Computed values

TiHfAsP (P6₃mc) was studied in PET-OMat-S (machine-learned potential), where its elastic tensor component C44 equals 124.0 GPa, its Voigt-Reuss-Hill Poisson ratio ν_VRH equals 0.235, its longitudinal wave velocity of the polycrystalline aggregate equals 5.552 km/s, its polycrystalline transverse sound velocity equals 3.266 km/s and its Debye temperature from elastic constants equals 414.0 K.

Au4Si (I-42m) (-4.5% uniaxial strain along [110], other dimensions held) was studied in DFT-HSE06, where its N(E) within ~0.2 eV of E_F equals 0.094 states/eV per atom, its strain-induced change in total energy equals 16.21 meV per atom and its σ (uniaxial, tension positive) equals -6.896 GPa.

rock salt PbSe (Fm-3m) (shear strain of +3% between the [110] and [001] directions) was studied in MACE-MPA-0 (machine-learned potential), where its strain-induced change in total energy equals 1.217 meV per atom and its shearing stress equals 0.430 GPa.

Within EV93, ScRbTe₂ (P6₃/mmc) ((0001)-plane biaxial strain: +1.6%, cell clamped out of plane) is found to have a mean high-frequency relative permittivity of 7.080 and a long-wavelength index of refraction (isotropic average) of 2.661.